Simulation summary

aluminium nitride (AlN), Be-Hf pair (Be$_\text{Al}$–Hf$_\text{Al}$) by r²SCAN → transition level above valence band (+1/0) -0.03 eV, transition level above valence band (0/-1) 4.78 eV
LaInGeS$_{4}$ (P2$_{1}$), F at the S position (F$_\text{S}$), Wyckoff site 2a, x = 0.01, y = 0.26, z = 0.78 by r²SCAN+rVV10 with HSE06 band edges → transition level above valence band (+1/-1) 0.83 eV, transition level below conduction band (+1/-1) 1.34 eV